compound; system; method; remark; result
interstitial O near the interface of amorphous ZrO2 on amorphous Al2O3; 0.9 Å into the amorphous Al2O3 from interface 1, bonded to 2 Al + 1 Zr at charge +2, bonded to 3 Al at charge -2; HSE06; "one site in one model; the defect moves or rebonds away from this site; not converged with the cell's size; its depth differs with its charge; this method missed its lab check"; "E(0/-2) − EV, with EV of amorphous ZrO2 2.23 eV; Ec − E(0/-2), amorphous ZrO2 2.83 eV; E(0/-2) − EV, with EV of amorphous Al2O3 2.25 eV; Ec − E(0/-2), amorphous Al2O3 3.19 eV"
an O vacancy near the interface of amorphous ZrO2 on amorphous SiO2; 3.0 Å into the amorphous ZrO2 from interface 2, at a site bonded to 4 Zr; r2SCAN; "one site in one model; the glass itself may hold the carrier; a lower structure may be missing; the same calculation in HSE06 missed its lab check"; E(+2/0) − EV, with EV of amorphous ZrO2 3.94 eV